## rock-salt TiN (Fm-3m)
PBE results
remark: doubtful: it includes the strain energy of another functional's geometry
ΔEf: -1.73 eV/atom
observed: formation enthalpy -337.9 kJ/mol (B1, 298.15 K)

## Y2In2Sc4Al3GaN12 (C2)
PBE results
computed bandgap: 1.63 eV

## TiMoS2Se2 (P3m1), neutral antisite Se on the S sublattice (next to 3 Mo), 24-atom cell, from the pure elements
rVV10 results
formation energy E_f: 0.46 eV

## TiW3 intermetallic (C2/m), (100) facet, 4.5 Å film
LDA results
remark: doubtful: it includes the strain energy of another functional's geometry
specific surface energy: 3.51 J/m^2